compound  symmetry  theory  lattice constant a [Å]  b [Å]  c-axis length [Å]  theoretical density [g/cc]  mean nearest-neighbor separation [Å]  mean separation ⟨d⟩ between silicon and its 6 closest neighbors [Å]
LaFe2Si  C2/m  r²SCAN  7.103  4.101  5.680  6.153  2.508  2.386